Computed values

formula; space group; theory; remark; birefringence (n_e − n_o)
Be1 Hg3 S4; P-43m, #215; PBEsol; -; 0.000
Ca2 F2 O1 Se2 Zn2; I4/mmm, #139; r2SCAN; doubtful: two programs disagree under PBEsol; -0.202